PBEsol run on Rh4NiPtAl6 (space group P4/mmm) finished: density of states within about 0.4 eV of the Fermi level = 0.362 states/eV per atom
PBEsol+SOC run on Mg3WPt12 (space group P4/mmm) finished: density of states within about 0.4 eV of the Fermi level = 0.697 states/eV per atom
HSE06+D3(BJ) run on C2H10N2Te5 (space group P21212) finished: density of states within about 0.4 eV of the Fermi level = 0.101 states/eV per atom
WC run on Nb7Pt (space group R-3m) finished: density of states within about 0.4 eV of the Fermi level = 0.845 states/eV per atom
HSE06 run on La5Pb2O12 (space group C2/m) finished: density of states within about 0.4 eV of the Fermi level = 0.677 states/eV per atom
OFR2 run on Mg4ZrTaFe2Rh8 (space group I4/mmm) (remark: doubtful: the average over energy may be far from the value at the Fermi level itself, and can even change the other way) finished: density of states within about 0.4 eV of the Fermi level = 0.398 states/eV per atom, spin polarisation near the Fermi level = -35.61 %
HSE06 run on Sn3Pb3C4Ge2 (space group Pmm2), -1% uniaxial strain along [100] finished: density of states within about 0.4 eV of the Fermi level = 0.097 states/eV per atom
r2SCAN run on Ag2Cu4Ni3Sn3 (space group P3m1) finished: density of states within about 0.4 eV of the Fermi level = 0.379 states/eV per atom
PBEsol run on Rh21B6Sn2 (space group Fm-3m) finished: density of states within about 0.4 eV of the Fermi level = 0.920 states/eV per atom
HSE06 run on Fe4Co6MnPd5 (space group P-1) finished: density of states within about 0.4 eV of the Fermi level = 0.359 states/eV per atom, spin polarisation near the Fermi level = -35.01 %, largest spin moment on one atom = 4.050 μB
r2SCAN run on ZrCu4Al8 (space group I4/mmm) finished: density of states within about 0.4 eV of the Fermi level = 0.312 states/eV per atom
optPBE-vdW run on Mo3VS7Te (space group Pm) finished: density of states within about 0.4 eV of the Fermi level = 0.422 states/eV per atom
BEEF-vdW run on Ni4Te3SO4 (space group I4mm), no spin finished: density of states within about 0.4 eV of the Fermi level = 0.709 states/eV per atom
GAM run on MnIr3O8 (space group R-3m) (remark: doubtful) finished: density of states within about 0.4 eV of the Fermi level = 0.629 states/eV per atom, spin polarisation near the Fermi level = 28.98 %, largest spin moment on one atom = 3.386 μB
PBEsol run on PtMoO4 (space group P2/c) finished: density of states within about 0.4 eV of the Fermi level = 0.385 states/eV per atom
HSE06 run on niobium monocarbide (space group Immm), on the lattice of NbB finished: density of states within about 0.4 eV of the Fermi level = 0.318 states/eV per atom
vdW-DF-cx run on LaCoGe (space group P4/nmm), spins alternating (110) planes finished: density of states within about 0.4 eV of the Fermi level = 0.820 states/eV per atom, largest spin moment on one atom = 0.358 μB
HSE06 run on LaCe2Sn3Bi6 (space group C2/m), +3% uniaxial strain along [010], other dimensions held finished: density of states within about 0.4 eV of the Fermi level = 0.740 states/eV per atom
r2SCAN run on Pd4Mg3Al (space group P4/mmm), P4/mmm order with 33% unlike pairs finished: density of states within about 0.4 eV of the Fermi level = 0.350 states/eV per atom
LDA run on Sr4Mg4SnPb3 (space group Pm), on the lattice of Sr4Mg4Ga3Sn finished: density of states within about 0.4 eV of the Fermi level = 0.184 states/eV per atom
vdW-DF run on Ti6C3N2 (space group C2/m), -3% biaxial strain in the (010) plane, other dimensions held finished: density of states within about 0.4 eV of the Fermi level = 0.348 states/eV per atom
AM05 run on ZnAuAg3 (space group P1) finished: density of states within about 0.4 eV of the Fermi level = 0.259 states/eV per atom
SOGGA run on Ni5AgCu4Sb2 (space group Cm) finished: density of states within about 0.4 eV of the Fermi level = 0.552 states/eV per atom
vdW-DF-cx run on Hf2Ni12Si7 (space group P-3) finished: density of states within about 0.4 eV of the Fermi level = 0.501 states/eV per atom